First-principles data

W3GeSi5 (#8), ε_biax = -3% in the (010) plane, all other strains zero
functional: PET-OMat-S (machine-learned potential)
elastic strain energy: 47.18 meV/atom
average of the two in-plane principal stresses (tension taken as positive): -19.78 GPa

Sn4GeSi7 (#6), ε_biax = -3% in the (001) plane, all other strains zero
functional: DFT (PBEsol)
elastic strain energy: 26.44 meV/atom
average of the two in-plane principal stresses (tension taken as positive): -6.015 GPa

2H-gallium phosphide, ε_biax = +2% in the (0001) plane
functional: PBE+D2
elastic strain energy: 9.808 meV/atom
average of the two in-plane principal stresses (tension taken as positive): 3.798 GPa

Re2Se3S, two-dimensional structure, both in-plane lattice constants changed by -1.5%
functional: PET-MAD-S 1.6 (machine-learned potential)
elastic strain energy: 6.415 meV/atom
avg. in-plane σ2D (tension > 0): -2.180 N/m

Eu2OTe (R-3m), +2.4% uniaxial strain along [11-20], other dimensions held
functional: MACE-MPA-0 (machine-learned potential)
elastic strain energy: 2.850 meV/atom
stress along the uniaxial loading direction (positive for tension): 1.474 GPa

MgSO (#160), ε_biax = +1.6% in the (0001) plane
functional: CHGNet 0.3.0 (machine-learned potential)
elastic strain energy: 2.179 meV/atom
average of the two in-plane principal stresses (tension taken as positive): 1.595 GPa

SnGeSi6O16 (C2), +2% biaxial strain in the (010) plane, other dimensions held
functional: PET-OMat-S (machine-learned potential)
elastic strain energy: 1.640 meV/atom
average of the two in-plane principal stresses (tension taken as positive): 0.786 GPa

WSeTe, two-dimensional structure, both in-plane lattice constants changed by +1%
functional: DFT (PBE)
elastic strain energy: 2.092 meV/atom
avg. in-plane σ2D (tension > 0): 1.157 N/m